Mn5Ir [P-62m]
functional: GGA-PBEsol
density of states N(E) averaged over approximately E_F ± 0.4 eV: 1.200 states/eV per atom

Sr6IrRh [Amm2], neutral Sr vacancy (site 1 of 4), 24 atoms per supercell
functional: r²SCAN
density of states N(E) averaged over approximately E_F ± 0.4 eV: 0.592 states/eV per atom